{"formula": "hydroxylated monoclinic ZrO2(-111) surface (4.5 bridging OH/nm²)", "case": "C atom (bonded to 2 O and C) of intact adsorbed tBuCOOH, coverage 0.75 per nm²", "xc": "HSE06 ΔSCF on r2SCAN+rVV10 geometries", "remark": "its lab check passed, but had no case like this; at best metastable, as a reacted form is lower; less sure, as electrons probably drifted into a level that the hole pulls down", "C 1s BE (vs. E_vac of the adsorbate-free surface, one-point calibration to experiment) [eV]": 294.12}
{"formula": "TiN(111), with a full layer of NH in the places of the next N", "case": "C atom (in C6H18N3Ti; bonded to 3 H and N; one of 2 alike) of the adsorbed product of the step N-Ti(NEtMe)3* + NH3 → N-Ti(NH2)(NEtMe)2* + HNEtMe (earlier: Ti(NEtMe)4 binds at N-H and loses NEtMe as HNEtMe), coverage 1.08 per nm²", "xc": "RPBE ΔSCF on r2SCAN+rVV10 geometries", "remark": "its lab check passed, but had no case like this; an idealized termination; the product may have lower forms; the hole is probably overscreened in this small cell", "C 1s binding energy (referenced to the Fermi level, calibrated to one measured line) [eV]": 285.82}
{"formula": "hydroxylated α-Al2O3(0001) slab carrying 15.3 bridging OH groups per square nanometer of surface", "case": "C atom (in C9H24N3Zr; bonded to 3 H and N; one of 3 alike) of the adsorbed product of the step O-H* + Zr(NEtMe)4 → O-Zr(NEtMe)3* + HNEtMe, coverage 0.73 per nm²", "xc": "HSE06 ΔSCF on r2SCAN+rVV10 geometries", "remark": "its lab check passed, but had no case like this; the product may have lower forms", "C 1s BE (vs. E_vac of the adsorbate-free surface, one-point calibration to experiment) [eV]": 289.36}
{"formula": "aminated (001) surface of monoclinic HfO2 with 3.8 bridging NH2 and 3.8 bridging OH groups per nm²", "case": "C atom (in CHO2; bonded to H and 2 O) of reacted HCOOH (split into CHO2 (on Hf) and H (on N)), coverage 0.95 per nm²", "xc": "r2SCAN ΔSCF on r2SCAN+rVV10 geometries", "remark": "its lab check passed, but had no case like this; the surface is metastable, as it has a lower form; other products may be lower; less sure, as electrons probably drifted into a level that the hole pulls down", "C 1s BE (vs. E_vac of the adsorbate-free surface, one-point calibration to experiment) [eV]": 293.55}
{"formula": "bare Cu(111)", "case": "C atom (bonded to 3 H and Si) of intact adsorbed SiMe(NMe2)3, coverage 1.14 per nm²", "xc": "r2SCAN ΔSCF on r2SCAN+rVV10 geometries", "remark": "its lab check passed, but had no case like this; the hole is probably overscreened in this small cell", "C 1s binding energy (referenced to the Fermi level, calibrated to one measured line) [eV]": 284.71}
{"formula": "bare hexagonal La2O3(0001)", "case": "C atom (bonded to 2 H, C and S) of intact adsorbed EtSH, coverage 0.83 per nm²", "xc": "r2SCAN ΔSCF on r2SCAN+rVV10 geometries", "remark": "its lab check passed, but had no case like this; at best metastable, as a reacted form is lower; a little less sure, as it converged slowly", "C 1s BE (vs. E_vac of the adsorbate-free surface, one-point calibration to experiment) [eV]": 290.64}
{"formula": "Si(111) slab with every first-layer Si singly terminated by Cl", "case": "C atom (in C4H10AlO; bonded to 3 H and Al) of reacted AlMe2(OiPr) (split into C4H10AlClO (with Cl from the slab, with no bond to the surface) and CH3 (on Si)), coverage 0.87 per nm²", "xc": "HSE06 ΔSCF on r2SCAN+rVV10 geometries", "remark": "its lab check passed, but had no case like this; other products may be lower", "C 1s BE (vs. E_vac of the adsorbate-free surface, one-point calibration to experiment) [eV]": 288.96}
{"formula": "clean Ge(100)-p(2×2) with buckled dimers", "case": "C atom (bonded to H and 2 C, and to Ge of the surface; one of 2 alike) of intact adsorbed benzene, coverage 0.78 per nm²", "xc": "r2SCAN ΔSCF on r2SCAN+rVV10 geometries", "C 1s BE (vs. E_vac of the adsorbate-free surface, one-point calibration to experiment) [eV]": 289.02}
{"formula": "bare Ir(111)", "case": "C atom (in C5O5W; bonded to O and W, and to Ir of the surface; one of 2 alike) of the adsorbed product of the step W(CO)6 → W(CO)5* + CO*, coverage 0.98 per nm²", "xc": "PBEsol ΔSCF on r2SCAN+rVV10 geometries", "remark": "its lab check passed, but had no case like this; the product may have lower forms", "C 1s binding energy (referenced to the Fermi level, calibrated to one measured line) [eV]": 285.58}
{"formula": "dried amorphous SiO2, with strained, exposed Si and 1.4 free OH per nm²", "case": "C atom (bonded to 3 H and C; 1.1 Å above the adsorbate-free surface's top heavy atom; one of 2 alike) of intact adsorbed SiH2(NEt2)2, coverage 0.69 per nm²", "xc": "r2SCAN ΔSCF on r2SCAN+rVV10 geometries", "remark": "its lab check passed, but had no case like this; one small patch, and a learned potential made the glass; the surface is metastable, as it has a lower form; at best metastable, as a reacted form is lower", "C 1s BE (vs. E_vac of the adsorbate-free surface, one-point calibration to experiment) [eV]": 290.69}
{"formula": "adsorbate-free W(110)", "case": "C atom (in C11H10Co2O5; bonded to O and Co, and to 3 W of the surface; one of 3 alike) of the adsorbed product of the step CCTBA → CO* + C11H10Co2O5* (CCTBA dissociates at its Co-C bond), coverage 0.88 per nm²", "xc": "RPBE ΔSCF on r2SCAN+rVV10 geometries", "remark": "its lab check passed, but had no case like this; the product may have lower forms", "C 1s binding energy (referenced to the Fermi level, calibrated to one measured line) [eV]": 284.81}
{"formula": "hydroxylated β-Ga2O3(010), with 5.8 terminal OH and 5.8 bridging OH per nm²", "case": "C atom (in C4H10GaO3; bonded to 2 H, C and Ga; C-C 1.54 Å, C-Ga 1.97 Å) of the adsorbed product of the step O-GaEt2* + O3 → O-GaEt(CH2CH2-OOOH)* (earlier: GaEt3 binds at O-H and loses Et as C2H6), coverage 0.73 per nm²", "xc": "r2SCAN ΔSCF on r2SCAN+rVV10 geometries", "remark": "its lab check passed, but had no case like this; the product may have lower forms", "C 1s BE (vs. E_vac of the adsorbate-free surface, one-point calibration to experiment) [eV]": 288.54}
{"formula": "Ru(0001) surface with a 1/4 ML p(2×2) oxygen adlayer in hcp hollow sites", "case": "C atom (bonded to 3 H and C; one of 2 alike) of intact adsorbed Hf(MeCp)2Me(OMe), coverage 0.57 per nm²", "xc": "PBEsol ΔSCF on r2SCAN+rVV10 geometries", "remark": "its lab check passed, but had no case like this; at best metastable, as a reacted form is lower", "C 1s binding energy (referenced to the Fermi level, calibrated to one measured line) [eV]": 284.39}
{"formula": "adsorbate-free Mo(110)", "case": "C atom (bonded to 3 H and C; one of 8 alike) of intact adsorbed Hf(NEt2)4, coverage 0.65 per nm²", "xc": "r2SCAN ΔSCF on r2SCAN+rVV10 geometries", "remark": "its lab check passed, but had no case like this", "C 1s binding energy (referenced to the Fermi level, calibrated to one measured line) [eV]": 285.01}
{"formula": "adsorbate-free Pt(111)", "case": "C atom (in C5O5W; bonded to O and W, and to Pt of the surface; one of 3 alike) of the adsorbed product of the step W(CO)6 → W(CO)5* + CO*, coverage 0.94 per nm²", "xc": "RPBE ΔSCF on r2SCAN+rVV10 geometries", "remark": "its lab check passed, but had no case like this; the program warned about the relaxation's electronic state; the product may have lower forms", "C 1s binding energy (referenced to the Fermi level, calibrated to one measured line) [eV]": 285.33}
{"formula": "Si0.5Ge0.5(100), with OH on each dimer's Si and H on its Ge, on alternate sides of the row", "case": "C atom (bonded to 3 H and N; one of 8 alike) of intact adsorbed Hf(NMe2)4, coverage 0.82 per nm²", "xc": "HSE06 ΔSCF on r2SCAN+rVV10 geometries", "remark": "its lab check passed, but had no case like this; one random arrangement of the alloy; at best metastable, as a reacted form is lower", "C 1s BE (vs. E_vac of the adsorbate-free surface, one-point calibration to experiment) [eV]": 290.43}
{"formula": "hydroxylated (0001) surface of wurtzite ZnO with 5.6 bridging OH groups per nm²", "case": "C atom (in C4H10In; bonded to 3 H and C; one of 2 alike) of the adsorbed product of the step O-H* + InEt3 → O-InEt2* + C2H6, coverage 0.92 per nm²", "xc": "PBEsol ΔSCF on r2SCAN+rVV10 geometries", "remark": "its lab check passed, but had no case like this; the slab has an unscreened polarization field; the slab's own field lowers the top's lines by roughly 0.2 eV against the substrate's; the product may have lower forms", "C 1s BE (vs. E_vac of the adsorbate-free surface, one-point calibration to experiment) [eV]": 288.11}
{"formula": "β-Si3N4(0001) (6.0 NH2/nm², 6.0 NH/nm²)", "case": "C atom (in a molecule with no bond to the surface; bonded to 2 O and C) of intact adsorbed tBuCOOH, coverage 0.67 per nm²", "xc": "PBEsol ΔSCF on r2SCAN+rVV10 geometries", "remark": "its lab check passed, but had no case like this; less sure, as electrons probably drifted into a level that the hole pulls down", "C 1s BE (vs. E_vac of the adsorbate-free surface, one-point calibration to experiment) [eV]": 292.34}
{"formula": "bare anatase TiO2(101)", "case": "C atom (bonded to 3 H and C; one of 2 alike) of intact adsorbed AlMe2(OiPr), coverage 0.86 per nm²", "xc": "PBEsol ΔSCF on r2SCAN+rVV10 geometries", "remark": "its lab check passed, but had no case like this", "C 1s BE (vs. E_vac of the adsorbate-free surface, one-point calibration to experiment) [eV]": 289.73}
{"formula": "bare diamond(100), with symmetric dimers (2×1)", "case": "surface C atom (bonded to 3 C, and to S of the adsorbate; 0.1 Å above the adsorbate-free surface's top heavy atom) beside reacted EtSH (split into C2H5S (on C) and H (on C)), coverage 0.99 per nm²", "xc": "r2SCAN ΔSCF on r2SCAN+rVV10 geometries", "remark": "its lab check passed, but had no case like this; other products may be lower", "C 1s BE (vs. E_vac of the adsorbate-free surface, one-point calibration to experiment) [eV]": 291.05, "C 1s binding energy shift relative to the substrate peak [eV]": 0.10, "initial-state term of ΔE_B(C 1s) relative to the substrate line [eV]": 0.28, "C 1s core-level shift from the substrate line (final-state part only) [eV]": -0.18}
{"formula": "clean bixbyite In2O3(111) surface", "case": "C atom (bonded to H and 2 C) of intact adsorbed hexafluoroacetylacetone (enol), coverage 0.56 per nm²", "xc": "PBEsol ΔSCF on r2SCAN+rVV10 geometries", "remark": "its lab check passed, but had no case like this", "C 1s BE (vs. E_vac of the adsorbate-free surface, one-point calibration to experiment) [eV]": 289.43}
{"formula": "TaN(001)/amorphous Al2O3/TaN(001) with an excess of 4.8 O atoms nm⁻²", "case": "added C atom (bonded to 1 Ta at 1.82 Å and 2 Al at 1.94 to 2.10 Å; 2.1 Å into the amorphous Al2O3 from the electrode's outer plane) at C on O's site (2.1 Å into the amorphous Al2O3 from the electrode's outer plane) in a stack", "xc": "r2SCAN ΔSCF", "remark": "atoms' shifts narrowly missed their lab check; one small model of the interface; the stack has a lower, rebuilt form; the oxide's binding energies are probably too high", "C 1s BE (vs. E_F, calibrated to one measured line) [eV]": 280.78}
{"formula": "clean (110) surface of In0.5Ga0.5As", "case": "C atom (bonded to 2 O and C) of intact adsorbed acetic acid, coverage 0.69 per nm²", "xc": "r2SCAN ΔSCF on r2SCAN+rVV10 geometries", "remark": "its lab check passed, but had no case like this; the alloy is an ordered stand-in; less sure, as electrons probably drifted into a level that the hole pulls down", "C 1s BE (vs. E_vac of the adsorbate-free surface, one-point calibration to experiment) [eV]": 293.50}
{"formula": "bare Pd(111)", "case": "C atom (in C2H6Al; bonded to 3 H and Al) of the adsorbed product of the step AlMe3 → AlMe2* + Me*, coverage 0.95 per nm²", "xc": "RPBE ΔSCF on r2SCAN+rVV10 geometries", "remark": "its lab check passed, but had no case like this; the product may have lower forms", "C 1s binding energy (referenced to the Fermi level, calibrated to one measured line) [eV]": 283.38}